First-principles data

B2H6 adsorbed on TiN(111) terminated by a complete O layer on the sites of the next N layer (coverage 1.08 per nm², intact) was studied in r2SCAN+rVV10 (remark: an idealized termination), where its adsorbate net charge from Bader analysis equals 0.01 e and its ΔWF on adsorption equals 0.00 eV. Within rev-vdW-DF2, SiI adsorbed on the Ni/Si termination of NiSi(111) is found to have a q_ads (Bader) of -0.08 e, a work function shift on adsorption at 1 adsorbate per 1.16 nm² of 0.15 eV and a maximum harmonic vibrational wavenumber of the adsorbate of 362 cm^-1. CH3C(O)CHC(CH2)O adsorbed on the Ru(0001) surface was studied in rev-vdW-DF2, where its q_ads (Bader) equals -0.91 e, its work function shift on adsorption at 1 adsorbate per 1.02 nm² equals -0.68 eV and its maximum harmonic vibrational wavenumber of the adsorbate equals 3092 cm^-1. CH3CHCH adsorbed on Cu(111) was studied in rev-vdW-DF2, where its q_ads (Bader) equals -0.35 e, its work function shift on adsorption at 1 adsorbate per 0.9 nm² equals -0.65 eV and its maximum harmonic vibrational wavenumber of the adsorbate equals 3017 cm^-1.